Simulation summary

Compound & System & Theory & Remark & Internal electric field along the film normal (positive along the polarization) [MV/cm] \\
\hline
shorted capacitor of wurtzite Al0.67Sc0.33N (0001) on Pt(111) and under Zr-ended ZrN(111) & 8 cation planes thick, ordered alloy with zigzag chains of the rarer cation, fcc Pt and rock-salt ZrN strained to fit the film, abrupt single-domain model, polarized away from the top interface & r2SCAN+rVV10 & not checked against measurements & 7.2 \\